Computed values

According to DFT-r2SCAN, NaS (R3m, #160) has a directionally averaged lattice thermal conductivity κ_L at 300 K of 1.756 W/mK, a lattice thermal conductivity κ_⊥ (normal to c) at 300 K of 1.980 W/mK, a lattice contribution to the c-axis thermal conductivity at 300 K of 1.308 W/mK and an isotropic average of the lattice thermal conductivity tensor at 300 K in the absence of isotopic disorder of 1.757 W/mK.
At the DFT (LDA) level, ordered Ca0.25Sr0.75S (P4/mmm, #123) shows a calculated band gap of 2.13 eV.
At the DFT-HSE06 level, K3AuO2 (Ibam) shows a lowest ω_opt(Γ) (< 0 if imaginary) of 41.53 cm-1.
According to optB88-vdW, Ti2TaWC4 (P2/m, #10) has a calculated band gap of 0.00 eV.
At the HSE12s level, MnFeSn2 (Fm-3m, #225) shows a net spin moment of 1.88 μB/atom.
According to PET-OMAD-S (machine-learned potential), AlB5N6 (P3m1) (+0.75% biaxial strain in the (0001) plane) has an atomic volume of 6.7 A^3/atom.
At the DFT-PBEsol level, Cu3Se2 (R32, #155) shows a density of states N(E) averaged over approximately E_F ± 0.4 eV of 0.643 states/eV per atom and a highest phonon frequency at q = 0 for the cell used in the calculation of 216.7 cm-1.
At the LAK level, LaTa2Ru3 (P4/mmm, #123) shows an E_form of -0.44 eV/atom.